DFT results

HSE06 predicts that the (110) face of Ca2Pd2Au3 (C2/m) (film thickness 12.0 Å) has a work function φ of 3.2 eV.
As measured, Pt (fcc (A1), Fm-3m) has a work function of 5.3 eV (thermionic). BEEF-vdW predicts that the (311) face of Pt (platinum) (film thickness 7.1 Å) has a work function φ of 5.8 eV.
GAM predicts that the (110) surface of Y5Au4Al (P4/mmm) (7.5 Å film) has a work function φ of 3.3 eV.
r2SCAN gives the (110) face of ScTi4In5 (P4/mmm) (film thickness 8.5 Å) a work function φ of 4.0 eV.
GAM gives the (010) face of ZrCoGa2 (Cmcm) (film thickness 9.4 Å) a work function φ of 3.5 eV.
r2SCAN predicts that the (001) face of HfNi4P2 (P42/mnm) (film thickness 3.5 Å) has a work function φ of 4.6 eV.
PBEsol predicts that the (110) surface of Sc3Te2Se2 (C2/m) (3.7 Å film) has a work function φ of 4.2 eV.
PBEsol gives a (110)-oriented slab of Pd8Cu (~12 Å thick ({100} of the parent cubic lattice), outermost Pd replaced by Au) a work function φ of 5.3 eV.
r2SCAN predicts that the (0001) face of MnPt3Sb8 (R-3) (film thickness 3.7 Å) (remark: not the ground state; doubtful) has a work function φ of 4.4 eV.
PBEsol gives the (11-20) face of NaIrS2 (P-3m1) (film thickness 3.6 Å) a work function φ of 4.6 eV.
HSE06 predicts that the (11-20) face of CaAu2Al (R-3m) (film thickness 8.9 Å) has a work function φ of 4.0 eV.
HISS gives the (010) face of ordered Hf0.25Ti1.75N (Imm2) (film thickness 6.9 Å) a work function φ of 3.5 eV.
r2SCAN predicts that the (110) face of full-Heusler ZrNi2In (film thickness 4.4 Å) has a work function φ of 4.0 eV.
HSE06 gives the (100) face of WV2IrO8 (Imm2) (film thickness 9.8 Å) (remark: doubtful) a work function φ of 5.7 eV.
BEEF-vdW gives a (100)-oriented slab of CdCoOS (~11 Å thick, indexed on the ordered crystal's axes, outermost Cd replaced by Zn) (remark: doubtful: the cells may differ in a second way, such as a distortion that only some of them made, so their differences needn't come from the stated change) a work function φ of 5.4 eV.
In the lab, Nb3B2 (P4/mbm) shows a work function of 3.37 eV (298 K). HSE06 gives the (101) face of Nb3B2 (P4/mbm) (film thickness 7.2 Å) a work function φ of 3.7 eV.
HSE06 gives neutral V_I (site 1 of 3) in a sheet of HgI2 (mercuric iodide) (supercell of 24 atoms) (remark: doubtful) a work function φ of 4.4 eV.
PBEsol predicts that the (010) face of Co2PtNi4 (Imm2) (film thickness 3.5 Å) has a work function φ of 5.0 eV.
LDA gives the (11-20) face of Ti2AlC (R3m) (film thickness 7.6 Å) a work function φ of 3.2 eV.
PBEsol gives the (010) face of YPdGa2 (Cmcm) (film thickness 15.0 Å) a work function φ of 3.4 eV.
LDA gives a sheet of ZrSnTe3S a work function φ of 5.3 eV.
LDA predicts that the (110) face of MgAuIn (F-43m) (film thickness 4.5 Å) has a work function φ of 3.9 eV.
rev-vdW-DF2 gives the (110) face of Hf2Zr3C2N3 (I4/mmm) (film thickness 9.2 Å) a work function φ of 3.0 eV.
PBEsol predicts that the (100) surface of FeCo3 (I4/mmm) (7.0 Å film) has a work function φ of 4.7 eV.
PBEsol predicts that the (100) surface of Tl6SePo2 (C2/m) (8.9 Å film) (remark: doubtful) has a work function φ of 4.1 eV.
PBEsol predicts that the (10-10) face of CaZnSn (P63mc) (film thickness 8.0 Å) has a work function φ of 4.2 eV.
HSE06 gives the (0001) face of NbRu3 (P63/mmc) (film thickness 6.5 Å) (remark: doubtful: the k-mesh, or the interpolation on it, may be too coarse) a work function φ of 4.4 eV.
PBEsol gives the (010) face of Sc2Cr2CSi2 (C2/m) (film thickness 8.6 Å) a work function φ of 4.0 eV.
r2SCAN gives the (010) face of Y2IrSi (Amm2) (film thickness 6.2 Å) a work function φ of 3.7 eV.
MS-B86bl gives the (10-10) face of WNi3 (P63/mmc) (film thickness 8.7 Å) a work function φ of 4.7 eV.
r2SCAN gives the (100) face of GdOs2Si2 (I4/mmm) (film thickness 8.3 Å) a work function φ of 4.5 eV.
r2SCAN predicts that the (100) face of B5P2AsSb2 (C2) (film thickness 3.8 Å) (remark: doubtful) has a work function φ of 4.7 eV.